Simulation summary

evGW@r2SCAN gives InSnS3 (P-31m) a calculated smallest direct gap of 2.142 eV.
HSE06+D3 predicts that NBrCl (P-1) (+2.4% biaxial strain in the (100) plane) has a volume of 30.7 Å³ per atom.
MACE-MPA-0 (machine-learned potential) predicts that Ca₃TaN₃ (Cmcm) has a shear modulus (Hill average) of 42.88 GPa, a Young's modulus (Hill average) of 109.2 GPa, a Poisson's ratio (Hill average) of 0.274, a longitudinal speed of sound in a polycrystal of 5.366 km/s, a transverse speed of sound in a polycrystal of 2.996 km/s and an elastic Debye temperature of 385.9 K.
DFT-LDA predicts that Al2BP2As (P3m1) (remark: doubtful) has a static dielectric constant of 11.1.
r2SCAN meta-GGA gives Ag₂In₂Se₃S (Pm) (uniaxially strained by +2% along [010]) a density of states within about 0.2 eV of the Fermi level of 0.038 states/eV per atom, an energy relative to the unstrained cell of 1.238 meV/atom and a uniaxial stress, positive in tension of 0.742 GPa.
PBEsol+DMFT predicts that VPd₂Zn (Fmmm) has a largest lasting moment of a d shell in the paramagnet of 2.372 μB and a largest instantaneous moment of a d shell of 2.857 μB.
rMGGAC predicts that SrPH (R3m) has a hole mass (harmonic mean over directions) of 0.397 m_e.
PBEsol+DMFT gives Hf2Ti3ZrN6 (P-3m1) a largest lasting moment of a d shell in the paramagnet of 0.135 μB, a largest instantaneous moment of a d shell of 1.452 μB and a mass enhancement of the quasiparticles of 1.151.